With r²SCAN, we obtain for SrPt$_3$B (space group P4mm, No. 99) a density of states within about 0.2 eV of the Fermi level of 0.340 states/eV per atom, a shear modulus (Hill average) of 50.55 GPa, a Young's modulus (Hill average) of 137.0 GPa, an elastic constant C11 of 213.6 GPa, an elastic constant C12 of 139.2 GPa and an elastic constant C13 of 123.3 GPa. Calculations on ordered CaAuAs$_{0.5}$Sb$_{0.5}$ (space group P3m1, No. 156) (+3% (0001) biaxial strain, out-of-plane dimension fixed) with r²SCAN yield a density of states within about 0.2 eV of the Fermi level of 0.077 states/eV per atom and a mean in-plane stress, positive in tension of 5.695 GPa. Calculations on Co$_2$PtNi$_3$ (space group P3m1, No. 156) with GGA-PBEsol yield a density of states within about 0.2 eV of the Fermi level of 1.240 states/eV per atom, a spin polarisation near the Fermi level of -73.05 %, a largest spin moment on one atom of 1.773 μB and an orbital moment of the most magnetic element of 0.084 μB. Calculations on BaCu$_2$P$_2$ (space group I4/mmm, No. 139) (+3.6% isotropic strain within the (100) plane) with v2-sregTM yield a density of states within about 0.2 eV of the Fermi level of 0.540 states/eV per atom. Calculations on GdPdSn (space group P-62m, No. 189) with PBEsol+SOC yield a density of states within about 0.2 eV of the Fermi level of 0.392 states/eV per atom, a largest spin moment on one atom of 6.762 μB and a largest orbital moment on one atom, in size of 0.047 μB. With DFT-LDA, we obtain for antiperovskite Sc$_3$InN (space group Pm-3m, No. 221) a density of states within about 0.2 eV of the Fermi level of 0.439 states/eV per atom. With GGA-PBEsol, we obtain for In$_4$As (space group P-3m1, No. 164) a density of states within about 0.2 eV of the Fermi level of 0.447 states/eV per atom. Calculations on AgCu$_7$ (space group P-6m2, No. 187) (pressurized to 3 GPa) with vdW-DF yield a density of states within about 0.2 eV of the Fermi level of 0.289 states/eV per atom. Calculations on AmO2 (space group I41/amd) with AM05+U (remark: doubtful) yield a density of states within about 0.2 eV of the Fermi level of 0.133 states/eV per atom and a spin polarisation near the Fermi level of 100 %. With GGA-PBEsol, we obtain for WCo5 (space group Cmmm) (+2.4% biaxial strain in the (001) plane) a density of states within about 0.2 eV of the Fermi level of 1.218 states/eV per atom, a spin polarisation near the Fermi level of -32.23 %, a largest spin moment on one atom of 1.218 μB and a mean in-plane stress, positive in tension of 6.658 GPa. Calculations on ScSbSeTe$_2$ (space group R-3m, No. 166) with HSE06+D3(BJ) yield a density of states within about 0.2 eV of the Fermi level of 0.053 states/eV per atom. With GGA-PBEsol, we obtain for Y$_2$Ga$_2$Se (space group R-3m, No. 166) (+1.5% isotropic strain within the (0001) plane) a density of states within about 0.2 eV of the Fermi level of 0.255 states/eV per atom, an energy relative to the unstrained cell of 4.955 meV/atom and a mean in-plane stress, positive in tension of 2.508 GPa. Calculations on TiPt$_8$ (space group I4/mmm, No. 139) with r2SCAN-L yield a density of states within about 0.2 eV of the Fermi level of 0.955 states/eV per atom. With r²SCAN, we obtain for Hf$_2$CrPt (space group P4/mmm, No. 123) a density of states within about 0.2 eV of the Fermi level of 0.660 states/eV per atom, a mean Fermi velocity of 4.140 10⁵ m/s, a spin polarisation near the Fermi level of -50.65 % and a largest spin moment on one atom of 1.292 μB. With GGA-PBEsol, we obtain for BiTe (space group Fm-3m) (remark: doubtful) a density of states within about 0.2 eV of the Fermi level of 0.790 states/eV per atom. With SCAN, we obtain for Ti$_3$Ge (space group Pm-3n, No. 223) a density of states within about 0.2 eV of the Fermi level of 1.420 states/eV per atom. With mBEEF, we obtain for BaMgNi$_5$P$_2$ (space group P4/mmm, No. 123) (+0.5% uniaxial deformation along [110]) a density of states within about 0.2 eV of the Fermi level of 0.627 states/eV per atom. With HSE, we obtain for ZrTi3Si3Ge (space group Pm) (+5.4% shear strain between [100] and [010]) a density of states within about 0.2 eV of the Fermi level of 0.255 states/eV per atom. Calculations on W2TiS6 (space group P-6m2) with MS1 yield a density of states within about 0.2 eV of the Fermi level of 0.153 states/eV per atom. Calculations on HgTlAsSe (space group R3m, No. 160) with DFT-LDA yield a density of states within about 0.2 eV of the Fermi level of 0.056 states/eV per atom. Calculations on Cu$_2$SiSe$_4$ (space group I-42m, No. 121) (+2.4% (110) biaxial strain, out-of-plane dimension fixed) with GGA-PBEsol yield a density of states within about 0.2 eV of the Fermi level of 0.775 states/eV per atom, an energy relative to the unstrained cell of 7.470 meV/atom and a mean in-plane stress, positive in tension of 2.275 GPa. With r²SCAN, we obtain for Rb2CoF4 (space group I4/mmm) (-1% uniaxial strain along [110]) a density of states within about 0.2 eV of the Fermi level of 0.603 states/eV per atom, a spin polarisation near the Fermi level of -100 %, a largest spin moment on one atom of 2.748 μB and a uniaxial stress, positive in tension of -0.743 GPa. With DFT-LDA, we obtain for Y$_2$Fe$_2$In (space group Cmmm, No. 65) a density of states within about 0.2 eV of the Fermi level of 0.984 states/eV per atom. Calculations on YLu2As3 (space group I4/mmm) with MS-B86bl yield a density of states within about 0.2 eV of the Fermi level of 0.095 states/eV per atom. Calculations on W$_2$N$_3$ (space group P6$_3$/mmc, No. 194) with rVV10 yield a density of states within about 0.2 eV of the Fermi level of 0.405 states/eV per atom. With GGA-PBEsol, we obtain for Mg4Li3Ge (space group R-3m) (on the lattice of Mg4Ag3Ge) a density of states within about 0.2 eV of the Fermi level of 0.332 states/eV per atom. With WC, we obtain for Pt$_6$GeSi$_2$ (space group Fmmm, No. 69) (+1.6% isotropic strain within the (001) plane) a density of states within about 0.2 eV of the Fermi level of 0.265 states/eV per atom. Calculations on Cu$_2$Ag$_7$ (space group P-31m, No. 162) (pressurized to 12 GPa) with GGA-PBEsol yield a density of states within about 0.2 eV of the Fermi level of 0.231 states/eV per atom. Calculations on Ge$_7$C (space group P-43m, No. 215) with r²SCAN yield a density of states within about 0.2 eV of the Fermi level of 0.069 states/eV per atom. With GGA-PBEsol, we obtain for Zr$_5$Si$_4$ (space group R-3m, No. 166) (+0.75% isotropic strain within the (0001) plane) a density of states within about 0.2 eV of the Fermi level of 0.358 states/eV per atom and a mean in-plane stress, positive in tension of 0.651 GPa. Calculations on ZrGe (space group P6$_3$/mmc, No. 194) with WC yield a density of states within about 0.2 eV of the Fermi level of 0.385 states/eV per atom and a mean Fermi velocity of 4.512 10⁵ m/s. Calculations on MgRh$_4$CoGa$_2$ (space group P4/mmm, No. 123) (sheared by +1.2% between the [001] and [110] axes) with HSE yield a density of states within about 0.2 eV of the Fermi level of 0.290 states/eV per atom, a spin polarisation near the Fermi level of -12.30 % and a largest spin moment on one atom of 2.472 μB.